| compound | case | theory | remark | isotropic 67Zn hyperfine splitting constant of the atom bearing the most spin density, in the +1 charge state [MHz] |
|---|---|---|---|---|
| an O vacancy with added 2 H near the interface of amorphous Al2O3 on amorphous InGaZnO4 | 1.6 Å into the amorphous InGaZnO4 from interface 2 | hybrid DFT (HSE06) | one site in one model; the passivant doesn't stay bonded at the defect; this method missed its lab check | 554.1 |